HSE06 on r2SCAN geometries gives AlAs (F-43m) with 6.25% of the Al atoms replaced by Cd (1.4×10²¹ cm⁻³) (neutral dopants in a periodic supercell, undoped r2SCAN lattice parameters, without SOC) (remark: not checked against measurements) a cell volume times rms matrix element of the dopant potential between valence states separated by 0.78 Å⁻¹ and lying 0.18 eV from the band edge of 120 eV Å³.